{"formula": "Σ5 (310)[001] symmetric tilt grain boundary in fcc Ag", "case": "stretched perpendicular to the GB plane at 0 K, in-plane lattice parameters fixed, bicrystal of 40 sites, 4.1 Å minimum width, GBs 13 Å apart, energy cutoff of 450 eV, strain measured from the undoped bicrystal length, tension taken as positive", "xc": "RPBE", "normal stress (at 0% strain) [GPa]": 0.4, "normal stress (at 3% strain) [GPa]": 2.4, "normal stress (at 6% strain) [GPa]": 3.9, "normal stress (at 9% strain) [GPa]": 5.4, "normal stress (at 12% strain) [GPa]": 6.0, "normal stress (at 12.75% strain) [GPa]": 6.0}
{"formula": "gas-phase dissociation GeEtCl3⁻ → GeCl3⁻ + C2H5", "xc": "ωB97M-V//ωB97X-D3(BJ)", "remark": "not checked against measurements", "dissociation energy at 0 K [eV]": 0.62}
{"formula": "trigonal Ti6O", "sg": "#163", "xc": "rev-vdW-DF2", "shortest O-Ti distance [Å]": 2.083, "shortest Ti-Ti distance [Å]": 2.809}
{"formula": "wurtzite GaN", "sg": "#186", "case": "sodium incorporated on the gallium sublattice, M_tot = 3 μ_B at q = +1, M_tot = 2 μ_B at q = 0", "xc": "HISS", "remark": "the spin is unsure; such values missed their lab check", "relaxation energy (charge +1, from the geometry of charge 0) [eV]": 0.67, "Huang Rhys factor (charge +1, from the geometry of charge 0)": 17, "effective phonon energy (charge +1, along the +1/0 configuration coordinate) [meV]": 35, "relaxation energy (charge 0, from the geometry of charge +1) [eV]": 0.72, "Huang Rhys factor (charge 0, from the geometry of charge +1)": 17, "effective phonon energy (charge 0, along the +1/0 configuration coordinate) [meV]": 38}
{"formula": "AlN(10-10) with coadsorbed NH2 and H, one on each first-layer Al and N atom, respectively", "case": "C atom (in C3H9Si; bonded to 3 H and Si; one of 3 alike) of the adsorbed product of the step N-H* + SiMe3(NMe2) → N-SiMe3* + HNMe2, surface coverage 1.08 nm⁻²", "xc": "r2SCAN ΔSCF on r2SCAN+rVV10 geometries", "remark": "not checked against measurements; the product may have lower forms", "core-level C 1s binding-energy shift (relative to C bonded to 3 H and Si in gaseous SiMe3(NMe2)) [eV]": -1.36, "initial-state part of the C 1s shift (relative to C bonded to 3 H and Si in gaseous SiMe3(NMe2)) [eV]": -0.28, "final-state (screening) part of the C 1s shift (relative to C bonded to 3 H and Si in gaseous SiMe3(NMe2)) [eV]": -1.08}
{"formula": "clean Co(0001)", "case": "reaction CoCp2 → Co(C5H5)* + C5H5* (CoCp2 = bis(cyclopentadienyl)cobalt), cell footprint 0.84 nm², gas pressure set to 10 Pa", "xc": "transition-state theory on rev-vdW-DF2//r2SCAN+rVV10", "remark": "this method missed its lab check on sticking probabilities; from a constrained structure, not a true saddle; with estimated vibrations", "log10 of the reverse rate constant in s⁻¹ (250 °C)": -6.5, "log10 of the reaction probability per collision (250 °C)": 0.0}
{"formula": "chlorine–titanium neutral-atom pair in isolation", "case": "lowest-lying state found, measured from the free-atom dissociation limit", "xc": "scalar-relativistic ωB97M-V", "remark": "not checked against measurements", "interaction energy (1.8 Å apart) [eV]": -2.117, "interaction energy (2 Å apart) [eV]": -3.719}
{"formula": "monoclinic As2Se3", "sg": "#14", "case": "phosphorus interstitial", "xc": "r2SCAN+rVV10 with HSE06 band edges", "remark": "a lower state may be missing; a charge may not be stable; unreliable, as a larger cell changes the relaxation energy greatly", "relaxation energy (electron capture at charge 0) [eV]": 0.34}